DFT results

The (110) facet of O7P2Sr2 [C2/m] (17.0 Å film) was studied in r2SCAN meta-GGA, where its electron affinity (EA) equals 0.7 eV.
Cd substituting for Al (site 1 of 2) in CuAl3 [I4/mmm] (1 in 24) was studied in r2SCAN+SOC, where its electronic density of states near the Fermi level (within about 0.4 eV) equals 0.353 states/eV per atom.
AsCaSe3 [P1] was studied in vdW-DF-cx, where its theoretical max. energy gap near E_F equals 1.130 eV and its theoretical energy gap between occupied and unoccupied states equals 1.130 eV.
The point defect Na(K) in AlCl6Fr2K [Fm-3m] (1 in 4) was studied in mBEEF (remark: doubtful: it includes the strain energy of another functional's geometry), where its substitution energy E_sub equals 0.6 eV.
AlMg6Zn [P-6m2] was studied in r2SCAN meta-GGA, where its electronic density of states near the Fermi level (within about 0.4 eV) equals 0.349 states/eV per atom.
Within r2SCAN meta-GGA, Bi2MgSr2 [Cmc21] is found to have a harmonic average of the effective mass of holes over crystal directions of 0.221 mₑ.
The neutral point defect Ir(Ga) (11-fold site) in CoGa4Ir2 [R-3m] (28-atom cell, from the pure elements) was studied in PET-OMat-S (machine-learned potential), where its formation enthalpy equals 1.4 eV.
NiPSc [Pnma] was studied in MACE-MPA-0 (machine-learned potential), where its formation energy per atom equals -1.2 eV per atom.
A neutral Bi vacancy in Y3As2Bi [P-3m1] (24-atom cell) was studied in r2SCAN+SOC, where its electronic density of states near the Fermi level (within about 0.4 eV) equals 0.299 states/eV per atom.
CGe2Si3 [P3m1] was studied in DFT (PBEsol), where its electronic density of states near the Fermi level (within about 0.4 eV) equals 0.151 states/eV per atom.
The (010) facet of Br2ClInSr [P21/m] (7.1 Å film) was studied in HSE06 hybrid DFT, where its theoretical lowest direct band-gap energy E_dir equals 4.192 eV.
The (110) surface of BaSiF6 [Fm-3m] (12.1 Å film) was studied in HSE06 hybrid DFT, where its electron affinity (EA) equals 2.0 eV.